DFT results

Q: What does mBEEF give for Ta2Co3Ni [No. 166]?
A: The calculated E_g is 0.0 eV.

Task: estimate the PBE0+SOC result for ZnPbF6 [R-3] (+3% uniaxial strain along [1-100]).
Answer: calculated E_g 4.9 eV

Task: estimate the r2SCAN meta-GGA result for B2Al2P3As [P3m1].
Answer: calculated E_g 0.8 eV

Task: estimate the PBEsol+D3(BJ) result for Li3Te2 [No. 164].
Answer: calculated E_g 0.0 eV

Q: What does DFT (PBEsol) give for RbLiO [P4/nmm] (on the lattice of KLiO) (remark: doubtful)?
A: The calculated E_g is 3.2 eV.

Task: estimate the HSE06 hybrid DFT result for InGa2AlO6 [R-3].
Answer: calculated E_g 4.4 eV

Q: What does r2SCAN meta-GGA give for MgSn2HgTe4 [No. 10]?
A: The calculated E_g is 0.0 eV.

Q: What does DD-RSH-CAM+SOC give for delafossite YCuO2 [No. 166] (under biaxial strain of +2% in the (11-20) plane)?
A: The calculated E_g is 4.9 eV.
In the lab, unstrained YCuO2 (phase not stated) shows an optical gap of 3.5 eV.

Task: estimate the MN15-L result for ZnGeO3 ilmenite.
Answer: calculated E_g 3.4 eV

Task: estimate the DFT (PBEsol) result for ZnInNO [No. 26] (remark: doubtful: the gap is so narrow that the bands may be crossed or inverted).
Answer: calculated E_g 0.1 eV

Q: What does HSE06+D3(BJ) give for Hf3SSe4Te [P3m1] (+1% uniaxial strain along [11-20])?
A: The calculated E_g is 0.0 eV.

Task: estimate the DFT (PBEsol) result for ScZrGe2As2 [No. 99].
Answer: calculated E_g 0.0 eV

Task: estimate the SOGGA11-X result for Al2Se5 [No. 87] (under uniaxial strain of +2% in the [100] direction, other dimensions fixed).
Answer: calculated E_g 3.9 eV

Q: What does r2SCAN meta-GGA give for ZnSiN2 [I-42d] (-0.5% biaxial strain in the (001) plane)?
A: The calculated E_g is 3.8 eV.

Task: estimate the evGW0@r2SCAN result for In2Al3As5 [R3m].
Answer: calculated E_g 1.7 eV

Task: estimate the HSE06 hybrid DFT result for InGa4P2Bi3 [No. 119].
Answer: calculated E_g 0.0 eV